Computed values

| Formula | Symmetry | Case | Method | Theoretical band gap [eV] | experimental value |
|---|---|---|---|---|---|
| AlB₂N₂P | P3m1 | +0.75% biaxial strain in the (0001) plane | LAK | 0.9 | - |
| B1 BaS | - | at 1 GPa | GW (G₀W₀@PBE) | 3.5 | BaS (rock salt, Fm-3m) at ambient pressure: band gap = 3.8 eV (indirect) |
| TaVC2 | P-3m1 | on the lattice of MoVC2 | r2SCAN | 0.0 | - |
| BeCd₂SeTe₂ | I4̄m2 | - | PBE | 0.9 | - |
| Sr3Al2Si2 | Immm | - | r2SCAN | 0.0 | - |
| delta′-Al₃Li | - | - | SCAN | 0.0 | - |
| zinc-blende CdS | F-43m | +1.2% biaxial strain in the (001) plane | HSE06 | 1.8 | unstrained CdS (sphalerite, F-43m): band gap = 2.4 eV |
| TiZrMoN₃ | I4mm | - | r2SCAN | 0.0 | - |
| rutile GeO2 | P42/mnm | +0.75% biaxial strain in the (001) plane | HSE06@PBE | 3.3 | unstrained GeO2 (rutile, P42/mnm): band gap = 4.6 eV |
| NbLuO₄ | I4₁/amd | - | LDA | 4.1 | - |
| Nb2MoB6 | R-3m | - | vdW-DF-C09 | 0.0 | - |
| WSTe | F4̄3m | - | HSE06 | 0.0 | - |
| zincblende Si₀.₅Ge₀.₅ | - | +1% biaxial strain in the (001) plane | GW (G₀W₀@PBEsol) | 0.8 | Si0.5Ge0.5 (alloy, amorphous): optical gap = 1.43 eV (film, hydrogenated a-Si,Ge:H, about 50 at.% Ge, magnetron sputtered, Tauc plot) |
| Ca4Se3S | Pm-3m | - | HSE06@PBE | 3.2 | - |
| fcc Pt | - | - | LDA (VWN) | 0.0 | band gap = 0 eV (a metal, no gap) |
| ScYN₂ | P3m1 | - | HSE06 | 2.2 | - |